Au3In2Bi [Cmcm], (010) surface, 3.8 Å film by HSE06 => density of states within about 0.2 eV of the Fermi level 0.376 states/eV per atom
cubic Cs2KRhF6 [Fm-3m], neutral Cs vacancy (VCs), 40-site supercell by vdW-DF2 => net spin moment of the cell 1 μB, largest spin moment on one atom 0.189 μB
rhombohedral Ti4Pt4Ge3Si [R3m], Pt-site Cu (CuPt) (site 4 of 4), on 1 of 12 sublattice sites by HSE06 (remark: doubtful: the cells may be in different spin or electronic states, so their differences needn't come from the stated change) => calculated widest gap near the Fermi level 1.029 eV, net spin moment of the cell 0.500 μB, largest spin moment on one atom 0.102 μB
trigonal TiSnS4 [P3m1], neutral interstitial S (S_i), vs. pure elements, 36 atoms/cell by rev-vdW-DF2 => formation energy 0.56 eV
monoclinic Rh3CoRu4 [P2/m] by r²SCAN => density 11.98 g/cm³, mean distance to the nearest neighbour 2.643 Å, lattice constant a 4.612 Å, lattice constant b 2.668 Å, lattice constant c 8.838 Å, β of the conventional cell 100.2 °
(001) monoclinic Sr2PdIn2 surface [C2/m], film thickness 11.0 Å by HSE06 => calculated band gap 0.00 eV
(100) tetragonal Ag2InGaTe4 surface [I-42m], film thickness 9.4 Å by PBEsol => ionization energy 4.73 eV
(001) scheelite-type ScVO4 surface, film thickness 7.9 Å by PBEsol => electron affinity 5.38 eV